| formula | space group | method | volume [Å3/atom] |
|---|---|---|---|
| Lu2Se3 | R-3c | r2SCANh | 27.1 |
| ZrHfGe | P4/mbm | r²SCAN | 19.6 |
| Be3Rh4Nb | P4/mmm | r²SCAN | 12.1 |
| GaTaHf2C2 | P-3m1 | r²SCAN | 14.3 |